Computed values

[r²SCAN] Ta5NiRu6 [Immm]: ε′(633 nm) = 13, imaginary part of the dielectric constant at a wavelength of 633 nm = 31